[r²SCAN] Er2Ru2Sn [C2/c]: compression modulus = 113 GPa